When ZrSc2N3 [Immm] (-1.5% uniaxial strain along [010], other dimensions held) is calculated with MN15-L, the N(E) within ~0.2 eV of E_F is 0.173 states/eV per atom.